Computed values

When the neutral point defect Ga_Ir in rhombohedral BaCaIrGa [R3m] (28-atom simulation cell) is calculated with HSE06, the electronic density of states near the Fermi level (within about 0.4 eV) is 0.631 states/eV per atom.

We ran r²SCAN on a neutral Nb-on-Ta antisite (site 1 of 3) in Ta6Nb5 [C2/m] (33-atom cell) and found that its electronic density of states near the Fermi level (within about 0.4 eV) is 1.307 states/eV per atom.